First-principles data

Compound	Case	Functional	Remark	Result
amorphous Si3N4 with 4.3 NH2 and 4.3 NH per 100 Å² of surface	MoCl5 adsorbed on a full inhibitor layer of CF3C2H4SH (bound by CF3C2H4SH + NH2* → C3H4SF3* + NH3; 3.4 per nm²), less one molecule per cell,, slab cell with a surface area of 1.16 nm²	optB88-vdW//r²SCAN+rVV10	not checked against measurements; one patch of a glass that a learned potential made; the reference layer relaxed to a lower form; the slab has a lower form	molecular adsorption energy, E(surface + molecule) − E(surface) − E(molecule) -1.23 eV
bare Cu(111)	reaction BuCHCH2 → C6H11* + H* (by C-H scission; BuCHCH2 = 1-hexene), 0.88 nm² cell	optB88-vdW//r²SCAN+rVV10	r2SCAN+rVV10 missed its lab check on barriers	barrier height measured from the adsorbed state 1.08 eV; ΔE‡ relative to the separated reactants 0.33 eV